When ordered V2Mo0.75W0.25Ni [#139] is calculated with PBEsol, the DOS near EF (about ±0.4 eV) is 1.201 states/eV per atom and the highest phonon frequency at q = 0 for the cell used in the calculation is 329.9 cm^-1. We ran r2SCAN+SOC on Ni5Ga3 [Cmmm] and found that its DOS near EF (about ±0.4 eV) is 0.453 states/eV per atom. When Ru2Ag3LiO6 [#12] is calculated with BEEF-vdW, the DOS near EF (about ±0.4 eV) is 0.359 states/eV per atom, the spin polarization near the Fermi level is -70.41 % and the highest spin magnetic moment among all atomic sites is 1.471 Bohr magnetons. We ran r²SCAN on Nb at the In position (Nb(In)) in D019 InNi3 (1 in 6) and found that its DOS near EF (about ±0.4 eV) is 0.951 states/eV per atom and its highest spin magnetic moment among all atomic sites is 0.159 Bohr magnetons. When neutral Mn on the Cu site (Mn(Cu)) in CuRh9Mn2 [#123] (48-atom cell) is calculated with PBEsol, the DOS near EF (about ±0.4 eV) is 1.214 states/eV per atom, the spin polarization near the Fermi level is 28.81 % and the highest spin magnetic moment among all atomic sites is 2.579 Bohr magnetons. When Ge at the Al position (Ge(Al)) in SnAlV6 [#200] (1 in 4) is calculated with SOGGA, the DOS near EF (about ±0.4 eV) is 1.388 states/eV per atom, the spin polarization near the Fermi level is -5.00 %, the total magnetic moment per cell is 3.512 Bohr magnetons and the highest spin magnetic moment among all atomic sites is 0.126 Bohr magnetons. We ran r2SCAN+rVV10 on ordered In2.5Al0.5NAs2 [#156] and found that its DOS near EF (about ±0.4 eV) is 0.078 states/eV per atom. When Sb at the Nb position (Sb(Nb)) in NbZr5CN5 [#123] (1 in 4) is calculated with r²SCAN, the DOS near EF (about ±0.4 eV) is 0.278 states/eV per atom. When Zr3Co8Zn [Cm] is calculated with r²SCAN, the DOS near EF (about ±0.4 eV) is 0.875 states/eV per atom, the spin polarization near the Fermi level is -39.51 % and the highest spin magnetic moment among all atomic sites is 1.546 Bohr magnetons. We ran r2SCAN+rVV10 on Mo at the vanadium position (Mo(V)) (8-fold site) in Ru5V3 [#55] (1 in 12) and found that its DOS near EF (about ±0.4 eV) is 0.526 states/eV per atom. When AgPt3Sr2Ge4 [#21] is calculated with MS1, the DOS near EF (about ±0.4 eV) is 0.444 states/eV per atom. We ran r2SCAN+D3(BJ) on Br substituting for S (next to 1 Nb and 2 Ta) in TaNb2WS8 [Pmm2] (1 in 16) and found that its DOS near EF (about ±0.4 eV) is 0.400 states/eV per atom. We ran PBEsol on Pb at the Ga position (Pb(Ga)) (3-fold site) in Ga5InSr3Ba2 [#187] (1 in 20) and found that its DOS near EF (about ±0.4 eV) is 0.585 states/eV per atom. We ran r²SCAN on Cu13Au3 [#38] and found that its DOS near EF (about ±0.4 eV) is 0.282 states/eV per atom. When SnAl11W4Hf8 [#12] is calculated with WC, the DOS near EF (about ±0.4 eV) is 0.626 states/eV per atom. When a neutral missing C atom (v(C)) (next to 1 Mo, 2 W and 3 Zr) in ordered ZrW0.5Mo0.5C2 [#10] (32-atom cell) is calculated with HSE06, the DOS near EF (about ±0.4 eV) is 0.244 states/eV per atom.